Within r2SCAN+rVV10, CsAlSbI$_{7}$ (P3m1, No. 156) is found to have a density of 4.40 g/cm³, an energy above competing phases of 64 meV/atom and a cohesive energy of 2.54 eV/atom. Within r2SCAN+rVV10, K$_{2}$BeGeS$_{4}$ (I$\bar{4}$2m, No. 121) is found to have a density of 2.79 g/cm³, an energy above competing phases of 49 meV/atom and a cohesive energy of 3.86 eV/atom. Within r2SCAN+rVV10, SrCaInN (Pmmn, No. 59) is found to have a density of 4.52 g/cm³, an energy above competing phases of 44 meV/atom, a cohesive energy of 3.66 eV/atom and a states at Fermi level of 0.29 per eV per atom. SrIrAl$_{3}$ (I4mm, No. 107) was studied in r²SCAN, where its density equals 5.81 g/cm³, its cohesive energy equals 4.49 eV/atom and its states at Fermi level equals 0.541 per eV per atom. Within r²SCAN, HfMoGe (P$\bar{6}$2m, No. 189) is found to have a density of 11.22 g/cm³, an energy above competing phases of 86 meV/atom, a cohesive energy of 5.80 eV/atom and a states at Fermi level of 0.70 per eV per atom. Within r2SCAN+rVV10, LiTe (Cmcm, No. 63) is found to have a density of 4.26 g/cm³, an energy above competing phases of 160 meV/atom, a cohesive energy of 2.79 eV/atom and a states at Fermi level of 0.22 per eV per atom. Within r2SCAN+rVV10, CsBr$_{3}$ (Pnma, No. 62) is found to have a density of 4.08 g/cm³, an energy above competing phases of -14 meV/atom and a cohesive energy of 2.41 eV/atom. MgRh2Al (Fm-3m) was studied in r²SCAN, where its density equals 7.75 g/cm³, its energy above competing phases equals -15 meV/atom, its cohesive energy equals 4.94 eV/atom and its states at Fermi level equals 0.27 per eV per atom. Nb$_{2}$Zn (I4/mmm, No. 139) (no spin) was studied in r²SCAN, where its density equals 8.32 g/cm³, its cohesive energy equals 4.76 eV/atom and its states at Fermi level equals 0.772 per eV per atom. LiCoAl$_{5}$ (P4/mmm, No. 123) was studied in r²SCAN, where its density equals 3.14 g/cm³, its energy above competing phases equals 24 meV/atom, its cohesive energy equals 3.72 eV/atom and its states at Fermi level equals 0.26 per eV per atom. LiBeP (P4/nmm) was studied in r²SCAN, where its density equals 1.99 g/cm³, its energy above competing phases equals -127 meV/atom and its cohesive energy equals 3.59 eV/atom. In experiments on LiBeP (P4/nmm), the density is 1.98 g/cm³ (anti-PbFCl type). Ba$_{8}$(BrO$_{3}$)Br$_{15}$ (Pm, No. 6) was studied in r2SCAN+rVV10, where its density equals 4.81 g/cm³ and its cohesive energy equals 4.10 eV/atom. LiRh$_{2}$Zn (Fm$\bar{3}$m, No. 225) was studied in r²SCAN, where its density equals 9.00 g/cm³, its energy above competing phases equals 117 meV/atom, its cohesive energy equals 3.69 eV/atom and its states at Fermi level equals 0.96 per eV per atom. Within r²SCAN, Na$_{4}$Ti$_{11}$O$_{24}$ (C2/m, No. 12) is found to have a density of 3.53 g/cm³, an energy above competing phases of 11 meV/atom and a cohesive energy of 6.31 eV/atom. CaBiO2Br (P21/m) was studied in r2SCAN+rVV10, where its density equals 5.80 g/cm³ and its cohesive energy equals 4.55 eV/atom. Within r²SCAN, Y3Ge5 (P-62m) is found to have a density of 6.07 g/cm³, an energy above competing phases of -1 meV/atom and a states at Fermi level of 0.41 per eV per atom. TiSe (P6$_{3}$/mmc, No. 194) was studied in GGA-PBEsol, where its density equals 6.39 g/cm³ and its states at Fermi level equals 0.63 per eV per atom. SrCaN (R3m, No. 160) was studied in rev-vdW-DF2, where its density equals 3.02 g/cm³, its energy above competing phases equals 18 meV/atom and its states at Fermi level equals 0.32 per eV per atom. Lu$_{2}$Cu$_{2}$Pb (Cmmm, No. 65) was studied in r2SCAN+rVV10, where its density equals 11.24 g/cm³, its cohesive energy equals 4.51 eV/atom and its states at Fermi level equals 0.605 per eV per atom. Within r2SCAN+rVV10, BaGeP$_{2}$Se$_{6}$ (P2$_{1}$, No. 4) is found to have a density of 4.55 g/cm³, an energy above competing phases of 44 meV/atom and a cohesive energy of 3.63 eV/atom. Within r²SCAN, Hg$_{2}$O (P2$_{1}$/c, No. 14) is found to have a density of 11.33 g/cm³ and a cohesive energy of 1.50 eV/atom. Within r²SCAN, VIrGe (Pnma, No. 62) is found to have a density of 11.72 g/cm³, an energy above competing phases of 87 meV/atom, a cohesive energy of 5.70 eV/atom and a states at Fermi level of 0.09 per eV per atom. Sb$_{4}$O$_{5}$ (Imm2, No. 44) was studied in r²SCAN, where its density equals 5.00 g/cm³, its energy above competing phases equals 35 meV/atom and its cohesive energy equals 3.98 eV/atom. LiBiTe$_{2}$ (Fdd2, No. 43) was studied in r²SCAN, where its density equals 6.35 g/cm³, its energy above competing phases equals 48 meV/atom and its cohesive energy equals 2.67 eV/atom.